crystal  space group  system  method  remark  average electron effective mass [m0]
Mg2CdZnTe4  I-42m  +2% biaxial strain in the (001) plane, other dimensions held  r²SCAN  -  0.15
ZrSn2PtS8  P3m1, trigonal  -  rev-vdW-DF2  -  0.61
ordered Ca2Mg0.5Cd0.5PAs  Cm, monoclinic  -0.5% (001) biaxial strain  r²SCAN  -  0.40
GaSF  P3m1, trigonal  under 2 GPa pressure  HSE06+D3  -  0.28
C16H11BrO  P2_1/c, monoclinic  under 2 GPa pressure  r2SCAN+D3(BJ)  doubtful  5.93
MgIn2Se2Te2  C2, monoclinic  -3.6% (001) biaxial strain  OFR2  -  0.17
C8H2F4Se4  C2/m, monoclinic  under 4.5 GPa pressure  HSE06+D3  -  1.62
Li3NbS2Se2  Cmm2, orthorhombic  +0.8% (100) biaxial strain  PBEsol  -  1.72
ordered W0.75Mo0.25S2  Imm2, orthorhombic  under 2 GPa pressure  LDA  doubtful  0.47
CdSbO2F  P2_1/m, monoclinic  ε_[010] = +2%, uniaxial  rev-vdW-DF2  -  1.39
BeHgZnCdS4  Cm, monoclinic  -  r²SCAN  -  0.18
ordered Sc0.6In0.2Al0.2N  R3m, rhombohedral  -  MS2  -  0.48
SnPtS4  Imma, orthorhombic  -  r²SCAN  -  0.45
Ba4HgPb2  R-3m  -  r²SCAN  -  0.49
Cs4K2SbP  P-6m2  +2% uniaxial strain along [0001], other dimensions held  HSE06  -  0.19
GeSe2 (germanium diselenide)  I-42d, tetragonal  under 4 GPa pressure  HSE06  -  0.40